Calculated properties

According to DFT (PBEsol), the band of the in-plane vibration of H bonded to three Mo (the lower in wavenumber of 2 such; one mode per cell) at the reacting site before the step C5H5* + H* → CpH (earlier: CpH dissociates at a bond to H) on pristine Mo(110) slab (1.1 nm² cell) (remark: such values missed their lab check in r2SCAN+rVV10) has a band position (harmonic approximation) of 785 cm⁻¹.

At the r2SCAN+rVV10 level, the reaction O-AsCl2* + H2O → O-AsCl(OH)* + HCl (co-reactant's ligand exchange; following O-H* + AsCl3 → O-AsCl2* + HCl; the grafted As is bonded to one O of the surface) on α-cristobalite SiO2(101) with 4.9 single silanols per nm² (1.63 nm² cell) shows a vibrational zero-point contribution to the energy barrier from the adsorbed state of -0.06 eV, a ΔE_ZPE of the TS, referenced to infinitely separated reactants of 0.04 eV, a ZPE correction to E_ads (before reaction) of 0.11 eV and a ΔZPVE from isolated reactants to isolated products of -0.06 eV.

According to r2SCAN meta-GGA, nickel substituting for magnesium in ordered Mg0.5Zn0.5O (Pmc2_1, No. 26) (an ordered alloy) has a Ni–O nearest-neighbour bond length for charge +1 of 1.87 Å, an off-center displacement of Ni (charge state +1) of 0.02 Å, a Ni–O nearest-neighbour bond length for charge 0 of 1.97 Å and an off-center displacement of Ni (charge state 0) of 0.08 Å.

According to r2SCAN meta-GGA, rhenium substituting for magnesium in magnesium oxide (Fm-3m, No. 225) (in its lowest form at each charge) (remark: the supercell may bias an open shell's anisotropy; not checked against measurements) has a minimum principal component of the elastic dipole tensor for q = 0 (positive = expansive) of 3.1 eV, a middle principal value of the elastic dipole tensor Pij at q = 0 (positive = expands the crystal) of 3.1 eV and a largest eigenvalue of the defect force-dipole tensor at charge 0 (positive when the defect expands the lattice) of 5.1 eV.

At the rev-vdW-DF2 level, an ordered monolayer of the thiol C11H24OS (R-SH → RS* + ½ H2, R = 11-hydroxyundecyl) on pristine (111) facet of Ni (3.85 molecules per nm², 1 per cell) (remark: this kind of calculation missed its lab check) shows a monolayer height, measured from the uncoated surface's highest atom to the molecules' highest atom with H omitted of 11.1 Å.

At the rev-vdW-DF2 level, the reaction 1/2 [ScCl3]2(g) + 5/2 SiH3CH3(g) → ScSi(s) + 3/2 SiCl2(g) + 5/2 H2(g) + 5/2 CH4(g) (remark: this method missed its lab check, putting depositions too far uphill) shows a reaction energy (electronic) of 2.47 eV, a ΔG_rxn (200 °C, each gas at 1 bar) of 0.57 eV, a ΔG_rxn (300 °C, each gas at 1 bar) of 0.19 eV and a ΔG_rxn (400 °C, each gas at 1 bar) of -0.20 eV.

At the ωB97M-V//ωB97X-D3(BJ) level, the gas-phase formation of InClI2 and HCl from InCl2I and HI by protonolysis shows a κ_Eck at 100 °C for the highest-lying TS of 1, a κ_Eck at 200 °C for the highest-lying TS of 1, a κ_Eck at 300 °C for the highest-lying TS of 1 and a κ_Eck at 400 °C for the highest-lying TS of 1.

According to r2SCAN+rVV10//rev-vdW-DF2, SiI2N(CH3)2(ads) → SiIN(CH3)2(ads) + I(ads) on clean Si-terminated ZrSi2(021), axes c < a < b (remark: not checked against measurements) has a reaction energy for separately adsorbed reactants and products of -1.06 eV.

According to HSE06 hybrid DFT, chromium substituting for silicon in zinc blende Si0.5Ge0.5 (F-43m, No. 216) (an ordered alloy, charge 0, spin 1, about Td symmetry, nucleus: Si with 4 Ge at 2.40 Å, 5.53 Å from the atom with the most spin, mean of 6 alike) (remark: may be spin-contaminated) has a ∫(ρ↑ − ρ↓) dV over the atom's Voronoi cell of -0.001 electrons.

According to RPBE//rev-vdW-DF2, the reaction Ni(iPr-dad)2(g) + SiCl4(g) + 8 H2(g) → NiSi(s) + 4 CH3CHCH2(g) + 2 C2H4(g) + 4 HCl(g) + 4 NH3(g) (iPr-dad: 1,4-diisopropyl-1,4-diazabutadiene) (remark: this method missed its lab check, putting depositions too far uphill) has a reaction energy (electronic) of -0.68 eV, a ΔG_rxn (200 °C, each gas at 1 bar) of -4.54 eV, a ΔG_rxn (300 °C, each gas at 1 bar) of -5.46 eV and a ΔG_rxn (400 °C, each gas at 1 bar) of -6.36 eV.

At the rev-vdW-DF2//r2SCAN+rVV10 level, the etch step COF2(g) → COF (on 1 As) + F (on 1 Ga) (COF2 breaking its C-F bond) on uncovered GaAs (110) crystal face (1.35 nm² cell) (remark: not checked against measurements; the path starts from an adduct; the saddle covers only a later part of the step; the saddle covers only part of the step) shows a reverse barrier height of 0.59 eV.

At the r2SCAN+rVV10 level, the etch step (*NH)2(*O)SiF + HF(g) + HF(g) → (*NH)(*O)SiF2 + *NH2 + HF(g) (HF breaking the Si-N back bond, with a second HF as the proton's relay) on amorphous Si2N2O surface with 1.7 NH2/nm², 3.4 OH/nm² and 3.4 NH/nm² (at the Si that starts bonded to F at 1.59, O at 1.64, N at 1.69 and N at 1.71 Å, whose 1.71 Å bond breaks, 1.18 nm² cell) (remark: one patch of a glass that a learned potential made; one site of one small amorphous model; the saddle covers only a later part of the step; the saddle covers only part of the step; the surface is metastable, as it has a lower form) shows a vibrational zero-point correction to the saddle-point energy relative to the infinitely separated reactants of 0.18 eV.

At the DD-RSH-CAM level, the gold interstitial in ordered In0.75Al0.25As (P-43m, No. 215) (an ordered alloy) (remark: a lower state may be missing; this method missed its lab check) shows a most positive stable charge of 1 e and a lower end of the stable charge-state range of 0.00 e.

At the LAK on r2SCAN geometries level, an O atom (neighbours In at 2.22 Å (which has 5 O), In at 2.22 Å (5 O), In at 2.23 Å (5 O), In at 2.25 Å (6 O); 2.55 Å from the defect) at an O vacancy holding one H (charge +1; as H on metal; the missing O was bonded to 4 In; nearest metals In at 2.0 Å, In at 2.2 Å, In at 2.4 Å, In at 2.6 Å and In at 3.3 Å) in amorphous In-Ga-O with In:Ga = 3:1 (remark: such values missed their lab check; a learned potential made the glass) shows a C_Q(¹⁷O) of -1.96 MHz and an electric field gradient asymmetry parameter of 0.59.

At the HSE06 hybrid DFT level, one added water molecule, intact or split into two hydroxyls, in amorphous In-Zn oxide (In:Zn = 5:1) (at a site beside a void where it rests at charge 0 as two hydroxyls, with O bonded to Zn at 2.00 Å, In at 2.27 Å, In at 2.28 Å, and O bonded to Zn at 2.10 Å, In at 2.20 Å, In at 2.22 Å) (remark: a learned potential made the glass; not checked against measurements, and a related check on crystals missed; one site in one model; includes a lasting rearrangement of the glass) shows an energy of the hydroxyl pair with respect to the undissociated molecule of -0.75 eV.

At the r2SCAN meta-GGA level, interstitial H (charge +1) in amorphous InGaZnO4 (remark: not checked against measurements; a learned potential made the glass; with the core hole its sign may differ; some sites aren't minima in HSE06; some sites include a lasting rearrangement of the glass) shows a 1σ scatter of initial-state O 1s core-level binding-energy shifts over 66 sites, each averaged over the O (excluding hydroxyl O) within 4 Å of the defect, with respect to the same atoms in the defect-free structure of 0.10 eV.